{"formula": "rhombohedral C", "sg": "R-3m", "xc": "WC", "remark": "doubtful: it includes the strain energy of another functional's geometry", "energy difference ΔE relative to the diamond-type (A4) structure [meV atom⁻¹]": -34.14}
{"formula": "orthorhombic ordered Ga0.5Al0.5Sb0.25As0.75", "sg": "Amm2", "xc": "r2SCAN+D3(BJ)", "harmonic mean of the directional hole effective masses [m0]": 0.181}
{"formula": "tetragonal LuAgSSe", "sg": "I4_1md", "xc": "HSE06@PBE", "theoretical E_gap [eV]": 1.72}
{"formula": "HfTi3O8", "sg": "C222", "case": "+1.5% biaxial strain in the (010) plane", "xc": "GFN1-xTB (tight binding)", "volume [Å³/atom]": 10.8}
{"formula": "rhombohedral AlGaO3", "sg": "R-3", "xc": "GLLB-SC", "harmonic mean of the directional hole effective masses [m0]": 1.784}
{"formula": "ScInN2", "sg": "R-3m", "case": "+2.4% uniaxial strain along [1-100]", "xc": "GW (G0W0 from PBE)", "theoretical minimum direct band gap [eV]": 2.801}
{"formula": "TaRe2Mo2P5", "sg": "Amm2", "case": "at 2.5 GPa", "xc": "PBE", "theoretical E_gap [eV]": 0.00}
{"formula": "h-BN", "case": "-1.5% [1-100] uniaxial strain", "xc": "rev-vdW-DF2", "average transverse strain [%]": 0.137}